First-principles data

[DFT (r2SCAN)] Si, single vacancy complexed with interstitial Cl, lowest formation energy configuration for each q: defect relaxation volume in charge state +2 at EF = E_VBM = 11.4 Å³, relaxation volume of the defect with charge +2, electron chemical potential at the CBM = 5.7 Å³, biaxial strain coefficient of the defect formation energy ((001) plane, tensile positive), lowest value over all orientations, charge state +2, Fermi energy at the valence-band edge = -100 meV/%, (dE_f/dε_∥)_max over orientations, (001) biaxial strain, tension positive, q = +2, EF = E_VBM = -62 meV/%, minimum ∂E_form/∂ε over orientations, uniaxial tension along [110] with lateral relaxation, charge state +2, Fermi level at Ev = -46 meV/%, max ∂E_form/∂ε for [110] uniaxial stress, tension positive, maximum taken over orientations, charge state q = +2, εF = VBM = -12 meV/%
[DFT (r2SCAN)] MnP-type NiSi, Ni-site Be (remark: not checked against measurements): relaxation volume ΔV_rel = 0.0 Å³, slope of the defect formation energy versus biaxial strain in the (001) plane (tensile positive) = -34 meV/%, strain derivative of the defect formation energy under uniaxial tension along [100] = 19 meV/%
[hybrid DFT (HSE06)] GaN, N-site F complexed with Ga-site Li, lowest formation energy configuration for each q (remark: not checked against measurements): defect relaxation volume in charge state +1 at EF = E_VBM = 6.1 Å³, relaxation volume of the defect with charge +1, electron chemical potential at the CBM = 12.2 Å³, linear strain dependence of the formation energy under in-plane biaxial tension on (001), defect charge +1, Fermi level pinned at the valence band edge = -172 meV/%, minimum ∂E_form/∂ε over orientations, uniaxial tension along [100] with lateral relaxation, charge state +1, Fermi level at Ev = -66 meV/%, max ∂E_form/∂ε for [100] uniaxial stress, tension positive, maximum taken over orientations, charge state q = +1, εF = VBM = -55 meV/%
[hybrid DFT (HSE06)] α-Al2O3 (R-3c), interstitial Ru, in its lowest form at each charge (remark: not checked against measurements): defect relaxation volume in charge state +2 at EF = E_VBM = 15.5 Å³, relaxation volume of the defect with charge +2, electron chemical potential at the CBM = 31.9 Å³, linear strain dependence of the formation energy under in-plane biaxial tension on (001), defect charge +2, Fermi level pinned at the valence band edge = -129 meV/%, first derivative of the defect formation energy with respect to tensile strain, [100] uniaxial stress, q = +2, Fermi level pinned at the top of the valence band = -45 meV/%
[hybrid DFT (HSE06)] MgO, interstitial Li, minimum-energy geometry along the jump path (remark: not checked against measurements): defect relaxation volume in charge state +1 at EF = E_VBM = 8.6 Å³, relaxation volume of the defect with charge +1, electron chemical potential at the CBM = 18.9 Å³
[DFT (r2SCAN)] monoclinic Ga₂O₃, interstitial Pd, minimum-energy geometry along the jump path (remark: a rival form or path lies close; not checked against measurements): defect relaxation volume in charge state +2 at EF = E_VBM = 16.3 Å³, relaxation volume of the defect with charge +2, electron chemical potential at the CBM = 30.7 Å³
[RPBE] CsCl-type RuAl, Ru-on-Al antisite defect (remark: not checked against measurements): relaxation volume ΔV_rel = 2.2 Å³, total magnetization change on defect formation = 2.3 μ_B, slope of the defect formation energy versus biaxial strain in the (001) plane (tensile positive) = -28 meV/%, strain derivative of the defect formation energy under uniaxial tension along [100] = -10 meV/%
[hybrid DFT (HSE06)] diamond (C), N at a substitutional site complexed with O at a substitutional site, lowest formation energy configuration for each q: relaxation volume in charge state 0 = 3.7 Å³, lowest (most negative or least positive) strain derivative of the formation energy among defect orientations, (001) biaxial tension, q = 0 = -257 meV/%, maximum dE_f/dε over defect orientations for biaxial tensile strain in the (001) plane, charge state 0 = -53 meV/%, dE_f/dε for uniaxial stress ∥ [110] (ε > 0 in tension, q = 0, min. over orientations) = -168 meV/%, strain derivative of the defect formation energy for uniaxial stress along [110] (tensile strain positive), charge state 0, maximum over defect orientations = 106 meV/%
[DFT (r2SCAN)] monoclinic ZrO₂ (P2₁/c), Zr-site Al complexed with interstitial H, lowest formation energy configuration for each q (remark: not checked against measurements): relaxation volume in charge state 0 = -0.9 Å³, strain derivative of the formation energy in charge state 0 under tensile biaxial strain in the (001) plane = 162 meV/%, strain coefficient of the formation energy for uniaxial stress along [100], tension positive, charge state q = 0 = -2 meV/%
[hybrid DFT (HSE06)] AlN, Al-site B complexed with a native N interstitial, lowest formation energy configuration for each q (remark: not checked against measurements): defect relaxation volume in charge state -1 at EF = E_VBM = 0.5 Å³, relaxation volume of the defect with charge -1, electron chemical potential at the CBM = -6.5 Å³, linear strain dependence of the formation energy under in-plane biaxial tension on (001), defect charge -1, Fermi level pinned at the valence band edge = -140 meV/%, minimum ∂E_form/∂ε over orientations, uniaxial tension along [100] with lateral relaxation, charge state -1, Fermi level at Ev = -96 meV/%, max ∂E_form/∂ε for [100] uniaxial stress, tension positive, maximum taken over orientations, charge state q = -1, εF = VBM = 43 meV/%
[DFT-PBEsol] bixbyite In₂O₃ (Ia3̄), O-site F complexed with a missing O atom, minimum-energy geometry along the jump path (remark: the pair may not be bound; a rival form or path lies close; not checked against measurements): defect relaxation volume in charge state +3 at EF = E_VBM = 7.7 Å³, relaxation volume of the defect with charge +3, electron chemical potential at the CBM = 23.6 Å³
[RPBE] W, Rh at a substitutional site (remark: the same calculation in PBEsol missed its lab check): relaxation volume ΔV_rel = -1.4 Å³, slope of the defect formation energy versus biaxial strain in the (110) plane (tensile positive) = 30 meV/%, strain derivative of the defect formation energy under uniaxial tension along [100] = 11 meV/%
[DFT (r2SCAN)] Ni₂Si (Pnma), missing Ni atom, Ni 4c site with nearest-neighbor Si at 2.32 Å: point-defect relaxation volume from a 192-site supercell calculation = -3.3 Å³, distance from the vacancy to the nearest Si atom = 2.22 Å
[DD-r²SCAN] InGaZnO4 (P2/m), vacancy of In next to a vacancy of O, with its cations ordered, in its lowest form at each charge (remark: not checked against measurements): defect relaxation volume in charge state -1 at EF = E_VBM = 2.4 Å³, relaxation volume of the defect with charge -1, electron chemical potential at the CBM = -1.3 Å³, linear strain dependence of the formation energy under in-plane biaxial tension on (001), defect charge -1, Fermi level pinned at the valence band edge = 26 meV/%, first derivative of the defect formation energy with respect to tensile strain, [100] uniaxial stress, q = -1, Fermi level pinned at the top of the valence band = 46 meV/%
[hybrid DFT (HSE06)] 4H-SiC (P63mc), B on Si's site next to F on C's site, in its lowest form at each charge (remark: not checked against measurements): defect relaxation volume in charge state +2 at EF = E_VBM = -2.4 Å³, relaxation volume of the defect with charge +2, electron chemical potential at the CBM = -1.7 Å³, linear strain dependence of the formation energy under in-plane biaxial tension on (001), defect charge +2, Fermi level pinned at the valence band edge = -23 meV/%, minimum ∂E_form/∂ε over orientations, uniaxial tension along [100] with lateral relaxation, charge state +2, Fermi level at Ev = -45 meV/%, max ∂E_form/∂ε for [100] uniaxial stress, tension positive, maximum taken over orientations, charge state q = +2, εF = VBM = 63 meV/%
[DFT (r2SCAN)] monoclinic HfO₂ (P2₁/c), Hf-site Ba, lowest formation energy configuration for each q (remark: not checked against measurements): defect relaxation volume in charge state -2 at EF = E_VBM = 20.0 Å³, relaxation volume of the defect with charge -2, electron chemical potential at the CBM = 18.3 Å³, linear strain dependence of the formation energy under in-plane biaxial tension on (001), defect charge -2, Fermi level pinned at the valence band edge = -435 meV/%, first derivative of the defect formation energy with respect to tensile strain, [100] uniaxial stress, q = -2, Fermi level pinned at the top of the valence band = -191 meV/%
[DFT (r2SCAN)] Al₂La (Fd3̄m), missing La atom: point-defect relaxation volume from a 96-site supercell calculation = -8.2 Å³
[DFT-PBEsol] rock-salt TaC (Fm3̄m), Ta-site Sn (remark: not checked against measurements): relaxation volume ΔV_rel = 4.2 Å³, slope of the defect formation energy versus biaxial strain in the (001) plane (tensile positive) = -150 meV/%, strain derivative of the defect formation energy under uniaxial tension along [100] = -65 meV/%
[DFT (r2SCAN)] hexagonal La₂O₃ (P3̄m1), La-site Al complexed with a missing O atom, lowest formation energy configuration for each q (remark: not checked against measurements): defect relaxation volume in charge state +1 at EF = E_VBM = -3.0 Å³, relaxation volume of the defect with charge +1, electron chemical potential at the CBM = -2.7 Å³
[hybrid DFT (HSE06)] ordered Hf₀.₅Zr₀.₅O₂ (Pc), interstitial Cr, chemically ordered alloy, most stable configuration on the diffusion path (remark: a rival form or path lies close; not checked against measurements): relaxation volume in charge state 0 = 11.0 Å³
[DFT-PBEsol] Al, Ta at a substitutional site (remark: this method missed its lab check): relaxation volume ΔV_rel = -0.2 Å³, slope of the defect formation energy versus biaxial strain in the (111) plane (tensile positive) = 1 meV/%, strain derivative of the defect formation energy under uniaxial tension along [100] = 0 meV/%
[DD-r²SCAN] Si2N2O (Cmc21), F on O's site next to O on N's site, in its lowest form at each charge (remark: not checked against measurements): relaxation volume in charge state 0 = -3.1 Å³, strain derivative of the formation energy in charge state 0 under tensile biaxial strain in the (001) plane = 92 meV/%, strain coefficient of the formation energy for uniaxial stress along [100], tension positive, charge state q = 0 = 124 meV/%
[RPBE] Cu, Au-vacancy complex, minimum-energy geometry along the jump path (remark: a rival form or path lies close; the same calculation in PBEsol missed its lab check): relaxation volume ΔV_rel = 2.7 Å³
[DFT (r2SCAN)] NiAl (Pm3̄m), interstitial N, another low-lying interstitial site, nitrogen adjacent to 2 aluminum and 4 nickel atoms, 1.43 Å from the nearest aluminum position in the perfect crystal (remark: rough, from a coarse k-mesh): relaxation volume ΔV_rel = 9.5 Å³
[DFT (r2SCAN)] zircon (ZrSiO₄), Si-site Al, lowest formation energy configuration for each q (remark: not checked against measurements): defect relaxation volume in charge state -1 at EF = E_VBM = 5.1 Å³, relaxation volume of the defect with charge -1, electron chemical potential at the CBM = 0.6 Å³, linear strain dependence of the formation energy under in-plane biaxial tension on (001), defect charge -1, Fermi level pinned at the valence band edge = -28 meV/%, first derivative of the defect formation energy with respect to tensile strain, [100] uniaxial stress, q = -1, Fermi level pinned at the top of the valence band = -13 meV/%
[hybrid DFT (HSE06)] beta-Si3N4 (P63/m), P on N's site, in its lowest form at each charge (remark: not checked against measurements): defect relaxation volume in charge state +2 at EF = E_VBM = 12.6 Å³, relaxation volume of the defect with charge +2, electron chemical potential at the CBM = 17.0 Å³, linear strain dependence of the formation energy under in-plane biaxial tension on (001), defect charge +2, Fermi level pinned at the valence band edge = -595 meV/%, first derivative of the defect formation energy with respect to tensile strain, [100] uniaxial stress, q = +2, Fermi level pinned at the top of the valence band = -171 meV/%
[hybrid DFT (HSE06)] α-quartz SiO2 (P3221), N on O's site next to interstitial Cu, in its lowest form at each charge (remark: not checked against measurements): relaxation volume in charge state 0 = 18.2 Å³, strain derivative of the formation energy in charge state 0 under tensile biaxial strain in the (001) plane = -78 meV/%, dE_f/dε for uniaxial stress ∥ [100] (ε > 0 in tension, q = 0, min. over orientations) = -41 meV/%, strain derivative of the defect formation energy for uniaxial stress along [100] (tensile strain positive), charge state 0, maximum over defect orientations = -34 meV/%
[DFT (r2SCAN)] rhombohedral LaAlO₃ (R3̄c), O-site F complexed with interstitial H, lowest formation energy configuration for each q (remark: rough, as the host's stress is far from linear; not checked against measurements): relaxation volume in charge state 0 = 8.6 Å³, strain derivative of the formation energy in charge state 0 under tensile biaxial strain in the (001) plane = -209 meV/%, dE_f/dε for uniaxial stress ∥ [100] (ε > 0 in tension, q = 0, min. over orientations) = -233 meV/%, strain derivative of the defect formation energy for uniaxial stress along [100] (tensile strain positive), charge state 0, maximum over defect orientations = 64 meV/%
[DFT (r2SCAN)] GaP, interstitial C, minimum-energy geometry along the jump path (remark: not checked against measurements): relaxation volume in charge state 0 = 9.7 Å³